crystal  symmetry  system  method  theoretical band gap [eV]
Sn₃Ti₅  No. 193  -  rev-vdW-DF2  0.0
InB7P6As2  P3m1  -1.6% biaxial strain in the (0001) plane  HSE06+D3(BJ)  0.0
NbScN₂  No. 164  -  HSE06  0.0
AgC₄N₃  No. 46  at a pressure of 2 GPa  rev-vdW-DF2  3.2